DFT results

ordered Cd₀.₂Mg₀.₈S₀.₈Se₀.₂ [I4̄m2, #119] | PBEsol | formation energy: -1.2 eV per atom
YTi₂Mn₃ [P4/mmm, #123] | PBEsol | volume: 15 Å³ per atom
Hf2GeN4 [I-42d] | PBEsol | volume: 13 Å³ per atom
Au₂In [I4/mmm, #139] | r2SCAN | phonon-limited resistivity at 300 K: 9 μΩ cm